Simulation summary

When the (010) surface of Y6Bi5Te in C2/m (19.8 Å film) is calculated with HSE06, the density of states within about 0.2 eV of the Fermi level is 0.262 states/eV per atom. We ran HSE06 on the (110) Ti₃FeIr₂ surface in #123 (slab thickness = 4.1 Å) and found that its density of states within about 0.2 eV of the Fermi level is 0.573 states/eV per atom, its spin polarisation near the Fermi level is 1.88 % and its largest spin moment on one atom is 3.072 μB. When LaZnAsN in P63mc is calculated with GAM, the density of states within about 0.2 eV of the Fermi level is 0.993 states/eV per atom. We ran LDA (VWN) on the (100) AgCu₆ surface in #71 (slab thickness = 6.6 Å) (remark: doubtful) and found that its density of states within about 0.2 eV of the Fermi level is 0.286 states/eV per atom. We ran PBEsol on the (112̄0) Ca₂Mg₂Cu surface in #166 (slab thickness = 5.2 Å) and found that its density of states within about 0.2 eV of the Fermi level is 0.786 states/eV per atom. When Sc₃Zn₄Al₂ in #12 is calculated with LDA, the density of states within about 0.2 eV of the Fermi level is 0.686 states/eV per atom. When the (001) TaNiGe surface in #62 (slab thickness = 14.2 Å) is calculated with TM, the density of states within about 0.2 eV of the Fermi level is 0.763 states/eV per atom. We ran LDA on the (101̄0) Pt₂In₃ surface in #164 (slab thickness = 11.8 Å) and found that its density of states within about 0.2 eV of the Fermi level is 0.395 states/eV per atom. We ran r²SCAN on the (100) BaCuBi surface in #109 (slab thickness = 9.4 Å) and found that its density of states within about 0.2 eV of the Fermi level is 0.284 states/eV per atom. When a freestanding sheet of In₃Se₄ in #166 (2-layer slab) is calculated with PBEsol+D3(BJ), the density of states within about 0.2 eV of the Fermi level is 0.176 states/eV per atom. We ran r²SCAN on the (100) Zr₆MoRh surface in #139 (slab thickness = 9.3 Å) and found that its density of states within about 0.2 eV of the Fermi level is 1.093 states/eV per atom. We ran HSE06 on ordered In₀.₂₅Ga₀.₇₅ in #139 and found that its density of states within about 0.2 eV of the Fermi level is 0.331 states/eV per atom and its mean Fermi velocity is 17.01 10⁵ m/s. We ran r2SCAN+SOC on the (001) surface of RhSb in Pnma (9.5 Å film) and found that its density of states within about 0.2 eV of the Fermi level is 0.398 states/eV per atom. We ran HSE06 on the (100) surface of TaNiP in Pnma (6.0 Å film) and found that its density of states within about 0.2 eV of the Fermi level is 0.387 states/eV per atom. We ran MS-PBEl on the (010) HfPdSb surface in #62 (slab thickness = 4.4 Å) and found that its density of states within about 0.2 eV of the Fermi level is 0.769 states/eV per atom. We ran HSE06 on SrMgPt₂Zn in #119 and found that its density of states within about 0.2 eV of the Fermi level is 0.305 states/eV per atom.